Simulation summary

- ordered W₀.₅Mo₁.₅C (P2, monoclinic), neutral interstitial Mo (Moᵢ), 24 atoms per supercell, pure elements as reference: DFT (r2SCAN) (remark: doubtful) E_f 6.3 eV
- In₅AlAs₃Sb₃ (Pm, monoclinic), neutral As-site vacancy (V_{As}) (site 1 of 3), 24 atoms per supercell, pure elements as reference: PET-OMat-S (machine-learned potential) E_f 2.0 eV
- BaPtCu (P-6m2), neutral Pt-on-Cu antisite, 24-atom cell, from the pure elements: DFT-PBEsol E_f -0.6 eV
- V2Pt3Se5Te5 (P1), neutral Te interstitial, 30-atom cell, from the pure elements: HSE06+D3(BJ) (remark: doubtful: it includes the strain energy of another functional's geometry) E_f 2.0 eV
- SrAuF4 (I4/mcm), neutral Sr vacancy, 24-atom cell, from the pure elements: SevenNet-0 (machine-learned potential) E_f 8.2 eV
- BaCuO₂ (barium cuprate) (P3₁21, trigonal), neutral Cu-site vacancy (V_{Cu}), 36 atoms per supercell, pure elements as reference: MACE-MPA-0 (machine-learned potential) E_f 1.5 eV
- Sb2Se (P-3m1), neutral Sb-on-Se antisite (6-fold site), 36-atom cell, Sb-rich: rVV10 E_f 0.5 eV
- Cr₃GaHfSe₈ (chromium gallium hafnium selenide) (R3m, rhombohedral), neutral Cr-site vacancy (V_{Cr}), 26 atoms per supercell, pure elements as reference: DFT-PBEsol E_f 2.6 eV
- CaPt₂B₂C (I4/mmm, tetragonal), neutral C-on-B antisite (C_{B}), 30 atoms per supercell, pure elements as reference: PET-MAD-S 1.6 (machine-learned potential) E_f 2.1 eV
- Ni₆BSn₂ (Fm3̄m, cubic), neutral Ni-site vacancy (V_{Ni}), 36 atoms per supercell, pure elements as reference: DFT (r2SCAN) E_f 0.8 eV
- ordered GaP₀.₂₅As₀.₅Sb₀.₂₅ (P4̄2m, tetragonal), neutral As-on-Sb antisite (As_{Sb}), 32 atoms per supercell, pure elements as reference: DFT (r2SCAN) E_f -0.7 eV
- intermetallic Ca₅Ga₃ (Fmmm, orthorhombic), neutral Ca-on-Ga antisite (Ca_{Ga}) (site 2 of 3), Ga-rich environment, 32 atoms per supercell: DFT (r2SCAN) E_f 3.0 eV
- Y₂Se₃ (yttrium(III) selenide) (C2/m, monoclinic), neutral Y-site vacancy (V_{Y}) (site 1 of 3), Se-rich environment, 30 atoms per supercell: DFT-PBEsol E_f 3.4 eV
- intermetallic TaIr₇ (Fm3̄m, cubic), neutral Ta-on-Ir antisite (Ta_{Ir}) (next to 12 Ir), Ta-rich environment, 32 atoms per supercell: DFT (r2SCAN) (remark: doubtful) E_f -3.0 eV
- ordered Ge₀.₈₇₅Si₀.₁₂₅ (P4̄m2, tetragonal), neutral Ge-site vacancy (V_{Ge}) (site 1 of 4), Si-rich environment, 32 atoms per supercell: PET-OMAD-S (machine-learned potential) E_f 2.6 eV
- Co₇P₄ (cobalt phosphide) (P6̄m2, hexagonal), neutral P-site vacancy (V_{P}) (8-fold site), Co-rich environment, 33 atoms per supercell: TM (remark: doubtful: it includes the strain energy of another functional's geometry) E_f 2.0 eV